Computed values

Ti$_{2}$InO (space group P6$_{3}$/mmc)
functional: HSE06 hybrid DFT
incompressibility: 154 GPa

MoSi2-type Au$_{2}$Al (space group I4/mmm), +0.5% biaxial strain in the (001) plane
functional: DFT-LDA
mean atomic volume: 15.9 Å^3/atom

CuPt$_{4}$ (space group I4/m)
functional: TM
remark: doubtful: it includes the strain energy of another functional's geometry
E$_{form}$: -0.06 eV per atom

ordered In$_{0.5}$Al$_{0.5}$P (space group I$\bar{4}$2d), -3% biaxial strain in the (001) plane
functional: HSE06 hybrid DFT
lattice strain perpendicular to the (001) planes: 3.008 %

ordered Ga$_{0.25}$Al$_{0.75}$ (space group Cmmm)
functional: r2SCAN+SOC
mean atomic volume: 16.1 Å^3/atom

Mg$_{4}$PdAl (space group I422)
functional: EAM (force field)
remark: without LO-TO splitting
ω$_{max}$(Γ): 327 cm-1

TbFe2B2 (space group I4/mmm)
functional: MACE-MPA-0 (machine-learned potential)
E$_{form}$: -0.45 eV per atom

In$_{5}$NAs$_{4}$ (space group R3m)
functional: AM05
density of states within about 0.2 eV of the Fermi energy: 0.091 states/eV per atom

Hf2TaNbGe2 (space group Immm), +1.5% shear strain between [001] and [010]
functional: DFT (PBEsol)
lowest Γ-point phonon frequency excluding acoustic modes (imaginary reported as negative): 90.53 cm-1

Sr$_{3}$BeN$_{2}$O (space group P4/mmm)
functional: HSE06 hybrid DFT
incompressibility: 81 GPa

Rb2AuH (space group R-3m)
functional: WC
Debye temperature (elastic): 106.4 K

RbBrF$_{2}$ (space group P6$_{3}$/mmc), +1% biaxial strain in the (0001) plane
functional: revTPSS
mean atomic volume: 28.4 Å^3/atom

HfVSi$_{2}$O$_{7}$ (space group C2), at 4.5 GPa
functional: r2SCAN meta-GGA
remark: without LO-TO splitting
ω$_{max}$(Γ): 1215 cm-1

LaPt$_{4}$Al$_{3}$ (space group R$\bar{3}$m), +0.75% biaxial strain in the (11-20) plane
functional: DFT (PBEsol)
density of states within about 0.2 eV of the Fermi energy: 0.285 states/eV per atom
strain energy: 1.264 meV per atom
average of the two in-plane principal stresses (tension taken as positive): 1.545 GPa

InNbO$_{4}$ (space group Cmcm)
functional: vdW-DF-C09
remark: doubtful: it includes the strain energy of another functional's geometry
E$_{form}$: -2.29 eV per atom

RuPt$_{5}$ (space group Cmmm)
functional: PBEsol+DMFT
calculated E$_{gap}$: 0.00 eV

SrCu$_{2}$O$_{4}$ (space group I4$_{1}$/a)
functional: r2SCAN meta-GGA
mean atomic volume: 12.0 Å^3/atom

IrAl4 (space group R-3m)
functional: optPBE-vdW
density of states within about 0.2 eV of the Fermi energy: 0.451 states/eV per atom

VTi3Si2Ge2 (space group Pm)
functional: r2SCAN meta-GGA
EPC constant λ: 0.286
electronic mean free path at T = 300 K: 5.215 nm

YHfNO$_{2}$ (space group I2$_{1}$2$_{1}$2$_{1}$)
functional: DFT (PBEsol)
hole effective mass (harmonic mean over directions): 0.973 mₑ
modulus of rigidity (Hill average): 61.52 GPa
Hill-averaged Young's modulus: 167.0 GPa
ν (Hill average): 0.357
aggregate compressional wave velocity V$_{P}$: 5.836 km s⁻¹
transverse sound velocity v$_{t}$ of the polycrystalline aggregate: 2.752 km s⁻¹

AgZr$_{2}$Au$_{3}$ (space group P4/mmm)
functional: r2SCAN-L
E$_{form}$: -0.35 eV per atom

TiNb2C2 (space group R-3m)
functional: r2SCAN meta-GGA
calculated density: 6.830 g/cm^3
avg. NN distance r$_{NN}$: 2.170 Å
a-axis lattice constant: 3.126 Å
lattice parameter c: 22.22 Å
avg. NN distance at the Ti site (6 neighbors): 2.208 Å

Rb$_{2}$MgGeTe$_{4}$ (space group I$\bar{4}$2m)
functional: PET-OMAD-S (machine-learned potential)
mean atomic volume: 34.0 Å^3/atom

SrZnO2 (space group R-3m), +1.2% biaxial strain in the (0001) plane
functional: HSE06 hybrid DFT
a-axis lattice constant: 3.874 Å
lattice parameter c: 17.91 Å
calculated density: 3.960 g/cm^3
avg. NN distance r$_{NN}$: 1.954 Å
distance from zinc to the closest atom in its first coordination shell: 1.754 Å
longest Zn–neighbour distance in the first coordination sphere: 1.754 Å

Mo$_{3}$Cu (space group Pm$\bar{3}$n)
functional: MACE-MPA-0 (machine-learned potential)
E$_{form}$: 0.11 eV per atom

Ba$_{2}$C$_{2}$Te (space group C2/m)
functional: HISS
calculated direct band gap: 2.982 eV
hole effective mass (harmonic mean over directions): 0.703 mₑ
modulus of rigidity (Hill average): 12.07 GPa
Hill-averaged Young's modulus: 32.56 GPa
ν (Hill average): 0.348
aggregate compressional wave velocity V$_{P}$: 3.374 km s⁻¹

PbSe$_{2}$ (space group Pnnm)
functional: WC
mean atomic volume: 31.2 Å^3/atom

Hf$_{2}$N$_{2}$Se (space group Immm)
functional: DFT-LDA
total (electronic + ionic) dielectric constant: 26.3

BaCa2Br6 (space group P-31m), -1.2% uniaxial strain along [0001]
functional: DD-RSH-CAM
calculated direct band gap: 7.581 eV

Sc$_{2}$Zn (space group Cmcm)
functional: vdW-DF-cx
E$_{form}$: -0.28 eV per atom

CuNb$_{2}$Sb$_{3}$ (space group P$\bar{4}$m2), +1.5% uniaxial strain along [001]
functional: MN12-SX
calculated E$_{gap}$: 0.00 eV

KSc2F7 (space group Cmmm)
functional: HSE06 hybrid DFT
calculated direct band gap: 8.367 eV